Simulation summary

crystal; symmetry; system; method; remark; calculated band gap [eV]
rhombohedral Sc2SbS; R-3m; -; LDA; -; 0.00
monoclinic PNBrCl; Cm; 2 + 2 superlattice; rev-vdW-DF2; -; 3.24
tetragonal Pb5SnS6; P4/mmm; -; optPBE-vdW; -; 0.25
ZrTiMn2Co2Ga2; P-4m2; 1 + 1 superlattice; PBEsol; -; 0.00
Y4C2SeS; R3m; 1 + 1 superlattice; HSE06; -; 1.02
cubic PdGa; Pm-3m; -; MS2; -; 0.00
Mn2VSi; F-43m; -; rMS-RPBEl; -; 0.00
SiS2 (silicon disulfide); -; ultrathin sheet, two layers, turned 180°, S over S; HSE06+D3; -; 2.23
trigonal MgYCuAs2; P3m1; -; HSE06; -; 0.85
tetragonal MgCu2SnSe4; P-42m; -; SCAN+rVV10; -; 0.00
Ta2Mo3W3; Pmmm; 1 + 1 superlattice; LDA; -; 0.00
TlInSb4; P6/mmm; 1 + 1 superlattice; PBEsol; -; 0.00
tetragonal Hf4CN2; I-4m2; -; PBEsol; -; 0.00
tetragonal Ba2Pt2InSnGe4; P4mm; 1 + 1 superlattice; HSE06; -; 0.00
TiNi2Ge2; I4/mmm; -; r2SCAN+rVV10; -; 0.00
LaZrMn4; Pmma; 2 + 2 superlattice; PBEsol+DMFT; -; 0.00
rhombohedral KEuO2; R-3m; -; PBEsol+SOC; -; 0.00
tetragonal ScZr3P2; I4mm; -; r2SCAN; -; 0.00
orthorhombic VMoGe4; Cmmm; 1 + 1 superlattice; r2SCAN; -; 0.00
matlockite-type BaFI; P4/nmm; -; HSE06@PBE; -; 5.00
Y2Ir2Zn; Immm; -; TASK; -; 0.00
tetragonal YbPdPtPb; P4/mmm; 1 + 1 superlattice; SCAN; 4f levels left out; 0.00
LiNbO3-type zinc metagermanate; -; -; r2SCANh; -; 3.34
CuRuAl2; P4/mmm; 1 + 1 superlattice; MN15-L; -; 0.00